- parallel bilayer of Bi2Se3 with its upper layer shifted 5/12 of the cell's long diagonal from AbCaB BcAbC stacking, sites lettered from the bottom, anions in capitals, AbCaB CaBcA is at 1/3: r2SCAN+rVV10 (remark: not checked against measurements) energy relative to AbCaB CaBcA stacking 18.32 meV per unit cell, interlayer gap Δz between the interfacial atomic planes 2.940 angstrom